1. orthorhombic Cd4Hg2SSeTe4 (C222, #21): r2SCANh (remark: doubtful: it includes the strain energy of another functional's geometry) energy relative to the composition-weighted average of Cd2HgSTe2 and Cd2HgSeTe2 in their I-4m2 forms -0.257 meV/atom